DFT results

crystal & space group & functional & result \\
\hline
TlCoCl3 & Pnma & r2SCAN+U & largest atomic moment 2.65 μB; magnetisation 0.00 T; lead of parallel spins over the best other order -73 meV per magnetic atom \\
cubic Cs2HgMnCl6 & Fm-3m & r2SCAN+U & magnetic moment 0.00 μB per atom \\
orthorhombic NiRu3Os2Ir2 & Cmmm & PBE & calculated band gap 0.00 eV \\
Eu2ZnH4Cl2 & C2 & r2SCAN+U, with Eu²⁺ and U = 5 eV & position of the lowest empty 4f level by r2SCAN+U 10.9 eV; position of the highest filled 4f level by r2SCAN+U 0.5 eV \\